| formula | space group | method | net magnetic moment [μB/atom] |
|---|---|---|---|
| Cs2(NO3)Cl | Pnma | r2SCAN+rVV10 | 0.00 |
| cubic Lu7SbSe7 | F-43m | DFT-r2SCAN | 0.00 |
| wurtzite AlP | - | DFT-r2SCAN | 0.00 |
| monoclinic Ge2IrReS2 | Pm | r2SCAN+rVV10 | 0.00 |